Calculated properties

| compound | system | functional | remark | result |
|---|---|---|---|---|
| a-SiOC (9 at.% C, H-free, Si42C10O64 supercell) | one CO2 molecule, lowest-energy interstitial site of one cell, centre 2.9 Å from the nearest pristine host atom, shortest contact with the host C···O 2.90 Å, static configuration | r2SCAN+rVV10 | the glass is a bond-switching model; for the intact gas, which may also react with the glass | overall charge on the molecule by Bader partitioning -0.01 e; maximum intramolecular bond distance 1.171 Å; largest shift in position of a host atom 0.02 Å; glass-network distortion energy ΔE_dist 0.01 eV |
| amorphous Si2N2O | one H2 molecule, at one cell's bottleneck, in a ring of 7 Si, 5 N and 2 O atoms, centred 1.96 Å from the nearest atom of the undisturbed glass, closest contact H to O 1.99 Å, at the transition state | r2SCAN+rVV10 | a learned potential made the glass | overall charge on the molecule by Bader partitioning -0.03 e; intramolecular bond distance 0.753 Å; largest shift in position of a host atom 0.23 Å; glass-network distortion energy ΔE_dist 0.25 eV |
| Al2SiO5 in non-crystalline form | one N2 molecule, at the saddle point of the bottleneck found in one amorphous cell, encircled by 4 Al, 2 Si and 6 O atoms, centered 1.95 Å from the closest unperturbed network atom, N and O making the closest contact at 2.46 Å | r2SCAN+rVV10 | a learned potential made the glass; bonds of the glass change | overall charge on the molecule by Bader partitioning -0.06 e; intramolecular bond distance 1.113 Å; largest shift in position of a host atom 1.10 Å; glass-network distortion energy ΔE_dist 1.14 eV |
| SiO2 in non-crystalline form | one H2O molecule, at the TS, bottleneck of one cell, ring = 8 Si + 8 O, d(bottleneck center–nearest atom) = 2.16 Å in the unperturbed host, guest–host d_min = 2.00 Å for H···O | r2SCAN+rVV10 | a learned potential made the glass | overall charge on the molecule by Bader partitioning 0.00 e; maximum intramolecular bond distance 0.965 Å; largest shift in position of a host atom 0.43 Å; glass-network distortion energy ΔE_dist 0.46 eV |
| OSG (SiCOH) with one methyl group per three Si atoms (modeled as Si30C10O55H30) | one H2O molecule, lowest-energy interstitial site of one cell, centre 2.47 Å from the nearest pristine host atom, shortest contact with the host H···O 1.90 Å, static configuration | r2SCAN+rVV10 | the glass is a bond-switching model | overall charge on the molecule by Bader partitioning -0.02 e; maximum intramolecular bond distance 0.972 Å; largest shift in position of a host atom 0.11 Å; glass-network distortion energy ΔE_dist 0.04 eV |
| borophosphosilicate glass with three B and two P to 14 Si (modelled as Si28B6P4O75) | one H2 molecule, at one cell's bottleneck, in a ring of 5 Si, 1 B, 1 P and 7 O atoms, centred 2.1 Å from the nearest atom of the undisturbed glass, closest contact H to O 2.38 Å, at the transition state | r2SCAN+rVV10 | the glass is a bond-switching model | overall charge on the molecule by Bader partitioning 0.01 e; intramolecular bond distance 0.741 Å; largest shift in position of a host atom 0.48 Å; glass-network distortion energy ΔE_dist 0.14 eV |
| OSG network (SiCOH) of composition Si22C22O33H66 with as many CH3 groups as silicon atoms | one CO molecule, lowest-energy interstitial site of one cell, centre 2.7 Å from the nearest pristine host atom, shortest contact with the host O···H 2.52 Å, static configuration | r2SCAN+rVV10 | the glass is a bond-switching model | overall charge on the molecule by Bader partitioning -0.01 e; intramolecular bond distance 1.137 Å; largest shift in position of a host atom 0.31 Å; glass-network distortion energy ΔE_dist 0.02 eV |
| hydrogenated amorphous silicon carbonitride (SiCN:H) with 39% H (modelled as Si36N22C28H54) | one H2 molecule, at one cell's lowest site, centred 2.61 Å from the nearest atom of the undisturbed glass, closest contact H to H 2.62 Å, at rest | r2SCAN+rVV10 | the glass is a bond-switching model | overall charge on the molecule by Bader partitioning 0.00 e; intramolecular bond distance 0.747 Å; largest shift in position of a host atom 0.02 Å; glass-network distortion energy ΔE_dist 0.00 eV |